First-principles data

CuMnO2 (P-1), Li substituting for Cu, 1 in 8 by LDA+U => total spin moment ms of the cell 0.001 μ_B, largest on-site spin moment 3.748 μ_B
ScAlN2 (R3m), neutral scandium-site vacancy, supercell size: 28 atoms by DFT-LDA => total spin moment ms of the cell 3 μ_B, largest on-site spin moment 0.743 μ_B
Y2ScInN4 (I-4m2), C substituting for N (next to 1 In, 2 Sc and 3 Y), 1 in 16 by DFT (PBE) (remark: doubtful) => total spin moment ms of the cell 0.405 μ_B, largest on-site spin moment 0.113 μ_B
Cd4SeTe3 (R3m), vanadium on the cadmium site (site 1 of 4), doped with 25% vanadium by DFT (PBEsol) => total spin moment ms of the cell 2.959 μ_B, largest on-site spin moment 2.446 μ_B
tetradymite-type Sb2SeTe2, titanium on the antimony site, doped with 12.5% titanium by r2SCAN+rVV10 => total spin moment ms of the cell 1 μ_B, largest on-site spin moment 0.841 μ_B
Al2B3N5 (R3m), neutral aluminum-site vacancy (site 1 of 2), supercell size: 40 atoms by DFT (PBEsol) (remark: doubtful: the moment doesn't fit the electron count, so bands are partly filled on this k-mesh) => total spin moment ms of the cell 0.508 μ_B, largest on-site spin moment 0.144 μ_B
CdHgS2 (P3m1), neutral mercury-site vacancy (site 2 of 3), supercell size: 36 atoms by revPBE (remark: doubtful: the moment doesn't fit the electron count, so bands are partly filled on this k-mesh) => total spin moment ms of the cell 0.562 μ_B, largest on-site spin moment 0.087 μ_B
zinc-blende GaN (F-43m), neutral Ga vacancy, 32-atom cell by DFT (PBEsol) => total spin moment ms of the cell 3 μ_B, largest on-site spin moment 0.228 μ_B
InGa3Se4 (P3m1), tin on the gallium site (site 3 of 3), doped with 8.33% tin by DFT-LDA (remark: doubtful) => total spin moment ms of the cell 0.009 μ_B, largest on-site spin moment 0.001 μ_B
WMoSe3Te (P3m1), neutral W vacancy, 24-atom cell by PBE+D3(BJ) (remark: doubtful) => total spin moment ms of the cell 0.379 μ_B, largest on-site spin moment 0.074 μ_B
MgZnO2 (R3m), neutral magnesium-site vacancy, supercell size: 28 atoms by DFT (PBEsol) => total spin moment ms of the cell 2 μ_B, largest on-site spin moment 0.381 μ_B
rorisite (CaFCl) (P4/nmm), neutral Ca vacancy, 48-atom cell by DFT-LDA => total spin moment ms of the cell 1.998 μ_B, largest on-site spin moment 0.205 μ_B